First-principles data

ScYGaN3 [Cm]
functional: LDA
volume: 13.5 Å³/atom

Mo2S3Te [P3m1], under biaxial strain of -3% in the (0001) plane
functional: r²SCAN+D3(BJ)
volume: 18.6 Å³/atom

ZrTi4N5 [R-3m], under biaxial strain of -0.8% in the (0001) plane
functional: LDA
density of states within about 0.2 eV of the Fermi level: 0.391 states/eV per atom
energy relative to the unstrained cell: 2.164 meV/atom
mean in-plane stress, positive in tension: -4.465 GPa

FeMn [Pm-3m]
functional: rev-vdW-DF2
energy of formation: 0.08 eV/atom

Li2CuBr3 [P-3m1]
functional: PBEsol
static permittivity: 21.8

Ti3Nb2N5 [Immm], +2% biaxial strain in the (001) plane
functional: r2SCAN
density of states within about 0.2 eV of the Fermi level: 0.468 states/eV per atom
mean in-plane stress, positive in tension: 10.03 GPa

Ga8Te3Se3S2 [Cm], +3% uniaxial strain along [010]
functional: HSE06@PBE
theoretical smallest direct gap: 1.008 eV

SrZrO2Br2 [P4mm]
functional: PBE+D3(BJ)
volume: 20.2 Å³/atom